crystal & space group & case & method & remark & result \\
\hline
orthorhombic HMnNiO₃ & Cmc2₁ & neutral vacant Ni site (Vac(Ni)), 24 atoms/cell & r2SCAN+rVV10 & - & M_tot per cell 2 μB; largest local magnetic moment (spin contribution) 3.273 μB \\
elpasolite-type FeLiK₂F₆ & Fm-3m & O replacing F (O(F)), substituted fraction x = 1/24 & r2SCAN-L & - & M_tot per cell 19 μB; largest local magnetic moment (spin contribution) 4.133 μB \\
InAl5P6 & C222 & neutral P vacancy (next to 4 Al), 24-atom cell & revTPSS & - & M_tot per cell 0.998 μB; largest local magnetic moment (spin contribution) 0.064 μB \\
BaMg2MnSe4 & Cmcm & neutral Se vacancy (next to 3 Mg and 1 Mn), 32-atom cell & DFT-r2SCAN & - & M_tot per cell 0.000 μB; largest local magnetic moment (spin contribution) 4.510 μB \\
rhombohedral Tl₂BaS₂ & R-3m & Zn replacing Tl (Zn(Tl)), substituted fraction x = 1/14 & r2SCAN+rVV10 & - & M_tot per cell 1 μB \\
KSnF3 & R-3 & O substituting for F, 16.7% O & DFT-PBEsol & - & M_tot per cell 1 μB; largest local magnetic moment (spin contribution) 0.178 μB \\
trigonal ordered Ga₀.₅Al₀.₅P₀.₅As₀.₅ & P3m1 & neutral Al antisite on the P site (Al(P)), 36 atoms/cell & rSCAN & doubtful: the moment doesn't fit the electron count, so bands are partly filled on this k-mesh & M_tot per cell 1.458 μB; largest local magnetic moment (spin contribution) 0.153 μB \\
monoclinic CuCoF₆ & C2/m & Cd replacing Cu (Cd(Cu)), substituted fraction x = 1/4 & BEEF-vdW & doubtful: the cells may be in different spin or electronic states, so their differences needn't come from the stated change & M_tot per cell 14.98 μB \\
3R-AlAgO₂ & - & Cr replacing Ag (Cr(Ag)), 7.69% Cr doping & AM05 & - & M_tot per cell 5 μB; largest local magnetic moment (spin contribution) 4.088 μB \\
orthorhombic TiCdO₃ & Pmc2₁ & In replacing Ti (In(Ti)), substituted fraction x = 1/8 & DFT-r2SCAN & - & M_tot per cell 0.928 μB; largest local magnetic moment (spin contribution) 0.131 μB \\
cubic In₂Ge₂O₇ & Fd-3m & Sr replacing In (Sr(In)), substituted fraction x = 1/8 & DFT-PBEsol & - & M_tot per cell 1 μB; largest local magnetic moment (spin contribution) 0.065 μB \\
monoclinic NpNa₅O₆ & C2/m & neutral vacant Na site (Vac(Na)) (site 2 of 3), 36 atoms/cell & DFT-PBEsol & - & M_tot per cell 1 μB; largest local magnetic moment (spin contribution) 0.084 μB \\
Ti2Ta2Co & I4/mmm & neutral Ti-on-Ta antisite, 25-atom cell & SOGGA & doubtful & M_tot per cell 1.139 μB \\
Cd2Zn3S2Te3 & Cm & Ga substituting for Cd (next to 4 Te), 1 in 6 & DFT (LDA) & doubtful & M_tot per cell 0.334 μB; largest local magnetic moment (spin contribution) 0.053 μB \\
rhombohedral SnIn₂MgO₆ & R3 & neutral vacant Mg site (Vac(Mg)), 40 atoms/cell & PBEsol+SOC & - & M_tot per cell 1.999 μB; largest local magnetic moment (spin contribution) 0.276 μB; highest atom-resolved orbital moment m_L in absolute value 0.002 μB \\
monoclinic MgCa₅S₆ & C2/m & In replacing Ca (In(Ca)) (site 1 of 3), 20% In doping & DFT-PBEsol & doubtful & M_tot per cell 0.146 μB; largest local magnetic moment (spin contribution) 0.046 μB \\
Sb2AsS2 & C2/m & Ni substituting for Sb (3-fold site), 1 in 12 & r2SCAN+rVV10 & - & M_tot per cell 1.003 μB; largest local magnetic moment (spin contribution) 0.640 μB \\
monoclinic Ti₄Pb₂O₉F₂ & C2/m & neutral vacant Ti site (Vac(Ti)) (next to 1 F and 5 O), 34 atoms/cell & DFT-r2SCAN & - & M_tot per cell 2 μB; largest local magnetic moment (spin contribution) 0.768 μB \\
wurtzite AlN & - & Li replacing Al (Li(Al)), substituted fraction x = 1/36 & DFT (LDA) & - & M_tot per cell 2 μB; largest local magnetic moment (spin contribution) 0.309 μB \\
rhombohedral Eu₃B₂O₆ & R-3c & neutral vacant Eu site (Vac(Eu)), 44 atoms/cell & DFT-PBEsol & - & M_tot per cell 75 μB; largest local magnetic moment (spin contribution) 6.637 μB \\
rhombohedral NbTi₂CrN₄ & R3m & neutral vacant N site (Vac(N)) (next to 6 Ti), 32 atoms/cell & DFT-HSE06 & doubtful & M_tot per cell 9.386 μB \\
cubic Ta₃Ba₄LiO₁₂ & Im-3m & neutral Li antisite on the Ta site (Li(Ta)), 40 atoms/cell & DFT-PBEsol & - & M_tot per cell 4 μB; largest local magnetic moment (spin contribution) 0.762 μB \\
orthorhombic Cu₃BaO₄ & Cmmm & Cs replacing Ba (Cs(Ba)), substituted fraction x = 1/4 & DFT-r2SCAN & - & M_tot per cell 3 μB; largest local magnetic moment (spin contribution) 0.527 μB \\
HBiSe₂O₆ & - & neutral vacant Se site (Vac(Se)) (site 1 of 2) in a sheet, 30 atoms/cell & optB86b-vdW & - & M_tot per cell 2 μB; largest local magnetic moment (spin contribution) 0.799 μB \\
HfV2WO10 & P4 & neutral V vacancy, 28-atom cell & DFT-PBEsol & - & M_tot per cell 1 μB; largest local magnetic moment (spin contribution) 0.150 μB \\
ordered BiOCl₀.₅Br₀.₅ & - & neutral vacant Br site (Vac(Br)) in a sheet, -2% in-plane biaxial strain, 24-atom supercell & WC & doubtful: the moment doesn't fit the electron count, so bands are partly filled on this k-mesh & M_tot per cell 0.778 μB; largest local magnetic moment (spin contribution) 0.019 μB \\
CuFeSe2 & P-42m & Pt substituting for Cu (6-fold site), 1 in 8 & r2SCAN+rVV10 & doubtful & M_tot per cell 0.003 μB; largest local magnetic moment (spin contribution) 3.396 μB \\
tetragonal ordered Hf₀.₅Zr₀.₅O₂ & I4₁md & Sc replacing Hf (Sc(Hf)), substituted fraction x = 1/4 & DFT-PBEsol & doubtful: this method may have relaxed the cell to another structure than the given one & M_tot per cell 0.260 μB; largest local magnetic moment (spin contribution) 0.027 μB \\
triclinic RuLaBa₂O₆ & P-1 & Sc replacing Ba (Sc(Ba)), substituted fraction x = 1/6 & TM & not the ground state & M_tot per cell 8 μB; largest local magnetic moment (spin contribution) 1.872 μB \\
MgCd6ZnSe8 & P-42m & Sb substituting for Se (next to 3 Cd and 1 Mg), 1 in 16 & rev-vdW-DF2 & doubtful & M_tot per cell 0.335 μB; largest local magnetic moment (spin contribution) 0.078 μB \\
monoclinic Ga₂InScO₆ & Cm & N replacing O (N(O)) (next to 3 Ga), substituted fraction x = 1/18 & SCAN+rVV10 & - & M_tot per cell 1 μB; largest local magnetic moment (spin contribution) 0.626 μB \\
tetragonal ordered K₀.₅Na₀.₅MgBi & P4mm & neutral Mg antisite on the Na site (Mg(Na)), 24 atoms/cell & DFT-r2SCAN & doubtful & M_tot per cell 0.111 μB; largest local magnetic moment (spin contribution) 0.047 μB \\